Calculated properties

Within rSCAN, Pb$_4$Sn$_2$SeTe$_5$ in #156 (remark: doubtful: it includes the strain energy of another functional's geometry) is found to have an enthalpy of formation of -0.43 eV per atom.
Within RPA@PBEsol, hexagonal FeGe (remark: doubtful: it includes the strain energy of another functional's geometry) is found to have an enthalpy of formation of -0.07 eV per atom.
Within hybrid DFT (HSE06), AlPdAu$_6$ in #139 is found to have an enthalpy of formation of -0.24 eV per atom.
Ca4 Ir1 N4 Rh2 Ru1 in Fmmm, No. 69 was studied in optB88-vdW (remark: doubtful: it includes the strain energy of another functional's geometry), where its enthalpy of formation equals -0.76 eV per atom.
RuCo2Ga3 in P4/mmm was studied in DFT (PBEsol), where its enthalpy of formation equals -0.32 eV per atom.
CdHg$_4$Te$_5$ in #44 was studied in DFT (r2SCAN), where its enthalpy of formation equals -0.27 eV per atom.
Within optB86b-vdW, BaAg$_2$Ge$_2$ in #139 is found to have an enthalpy of formation of -0.39 eV per atom.
Ti$_6$PdSn$_2$ in #189 was studied in r2SCAN+SOC, where its enthalpy of formation equals -0.35 eV per atom.
Ga$_3$AlN$_3$As in #156 was studied in r2SCAN+SOC, where its enthalpy of formation equals -0.41 eV per atom.
Within DFT (PBEsol), Ta3Mo5 in P4/mmm is found to have an enthalpy of formation of -0.18 eV per atom.
Mo$_3$Al in #71 was studied in SG4, where its enthalpy of formation equals -0.09 eV per atom.
Co$_2$Zn$_2$Ge in #164 was studied in hybrid DFT (HSE06), where its enthalpy of formation equals 0.21 eV per atom.
BP in #194 was studied in vdW-DF3-opt2, where its enthalpy of formation equals 0.74 eV per atom. Experimentally, BP (phase not stated) has a formation enthalpy of -27.6 kcal/mol (298 K, crystalline, fluorine bomb calorimetry).
Within DFT (PBEsol), half-Heusler LiCdAs in #216 is found to have an enthalpy of formation of -0.47 eV per atom.
Within hybrid DFT (HSE06), NbIrCuAl in #216 (remark: doubtful: it includes the strain energy of another functional's geometry) is found to have an enthalpy of formation of -0.65 eV per atom.
SrHfPd$_2$ in #123 was studied in SevenNet-l3i5 (machine-learned potential), where its enthalpy of formation equals -0.63 eV per atom.
Within DFT (r2SCAN), Cs2ZnSiTe4 in I-42m is found to have an enthalpy of formation of -0.76 eV per atom.
Ti$_2$Pd$_2$GeSi in #160 was studied in TM (remark: doubtful: it includes the strain energy of another functional's geometry), where its enthalpy of formation equals -0.60 eV per atom.
Within DFT (PBEsol), Ga$_2$AsPSe$_6$Te$_2$ in #1 is found to have an enthalpy of formation of -0.16 eV per atom.
Within PBEsol+D3(BJ), Li$_2$InAlS$_2$Se$_2$ in #5 (remark: doubtful: it includes the strain energy of another functional's geometry) is found to have an enthalpy of formation of -1.04 eV per atom.
PdNiAgIn$_2$ in #156 was studied in DFT-LDA, where its enthalpy of formation equals -0.24 eV per atom.
Ta2CoAl3 in R-3m was studied in r2SCAN+rVV10, where its enthalpy of formation equals -0.42 eV per atom.
Within SevenNet-0 (machine-learned potential), NaN$_3$ in #166 is found to have an enthalpy of formation of -0.18 eV per atom. In the lab, it shows a formation enthalpy of 21.7 kJ/mol (298.15 K).
Within DFT-LDA, Ca$_2$CoO$_3$ in #71 (remark: doubtful: it includes the strain energy of another functional's geometry) is found to have an enthalpy of formation of -2.65 eV per atom.
CaAu2SiSTe3 in Cm was studied in hybrid DFT (HSE06), where its enthalpy of formation equals -0.54 eV per atom.
Within PET-MAD-S 1.6 (machine-learned potential), KIn$_3$F$_4$ in #6 is found to have an enthalpy of formation of -2.12 eV per atom.
Mg5Ti3 in I4/mmm was studied in AM05 (remark: doubtful: it includes the strain energy of another functional's geometry), where its enthalpy of formation equals 0.23 eV per atom.
HfVB$_4$ in #47 (superlattice period 1 + 1) was studied in DFT-LDA, where its enthalpy of formation equals -0.87 eV per atom.
NbRu$_3$Co$_2$ in #187 was studied in DFT (r2SCAN), where its enthalpy of formation equals 0.21 eV per atom.
InAlBP$_3$ in #8 was studied in DFT (PBEsol), where its enthalpy of formation equals -0.22 eV per atom.
ZnYSn$_2$ in #123 was studied in DFT (r2SCAN), where its enthalpy of formation equals -0.42 eV per atom.
ScRhAu$_2$ in #123 was studied in PET-MAD-S 1.6 (machine-learned potential), where its enthalpy of formation equals -0.68 eV per atom.